Computed values

## monoclinic PON9 (P21/c, monoclinic)
r2SCAN+rVV10 results
hole effective mass at 4° from the normal to the bc plane: 7.5 m₀
hole effective mass along the b axis: 8.1 m₀
hole effective mass mh* at 4° from [001]: 23 m₀

## monoclinic AgTa3O8 (P21/c, monoclinic)
DFT (r2SCAN) results
mh* along a: 3.1 m₀
hole effective mass along the b axis: 5.0 m₀

## triclinic C14H18Cl2N2Pd (P-1, triclinic)
r2SCAN+rVV10 results
effective mass of holes at 3° to the b-axis: 15 m₀

## orthorhombic Na2ZnCl4 (Pnma, orthorhombic)
DFT (r2SCAN) results
mh* along a: 3.3 m₀
hole effective mass along the b axis: 3.9 m₀
hole mass parallel to the c-axis: 4.1 m₀

## rhombohedral Tl3Ho3US8 (R-3m, rhombohedral)
r2SCAN+rVV10 results
hole effective mass mh* in the (001) plane: 9.7 m₀
hole mass parallel to the c-axis: 9.9 m₀

## monoclinic Li2Tl2US4 (C2/m, monoclinic)
DFT (r2SCAN) results
hole effective mass along the b axis: 0.58 m₀
hole effective mass mh* at 5° from [001]: 7.3 m₀

## trigonal NaTlWCl6 (P-31c, trigonal)
r2SCAN+U+rVV10 results
hole effective mass mh* in the (001) plane: 3.7 m₀
hole mass parallel to the c-axis: 6.7 m₀

## monoclinic MgZr4(PO4)6 (Pc, monoclinic)
DFT (r2SCAN) results
hole effective mass along the b axis: 24 m₀
mh at 11° to [100]: 26 m₀
hole effective mass at 11° from the c* axis: 32 m₀